First-principles data

We ran r2SCAN meta-GGA on FeGe₃ (space group P-1) and found that its magnetic moment per atom is 0.00 μB per atom.